DFT results

With r2SCAN+rVV10 shifted to the HSE06 gap, we obtain for SnTeS4 [C2/m] a refractive index at long wavelengths of 3.35, an electronic permittivity of 11.2, a refractive index at 589 nm of 4.32, a birefringence at long wavelengths of 0.434, a birefringence at 589 nm of 1.436 and an onset of direct absorption at 1 per μm of 1.65 eV.

With r2SCAN+rVV10 shifted to the HSE06 gap, we obtain for C7H13InO2 [P-1] a refractive index at long wavelengths of 1.68, an electronic permittivity of 2.84, a refractive index at 589 nm of 1.72, a birefringence at long wavelengths of 0.144, a birefringence at 589 nm of 0.185 and a Abbe number of 23.